When a Zn atom (bonded to 4 O at 1.92 to 2.04 Å) in amorphous InGaZnO4 of low density (4.75 g/cm³) (defect-free, quenched sample 5) is calculated with HSE06 on r2SCAN geometries (remark: such values missed their lab check; a learned potential made the glass), the ⁶⁷Zn quadrupole coupling C_Q (eQV_zz/h) is 30.6 MHz.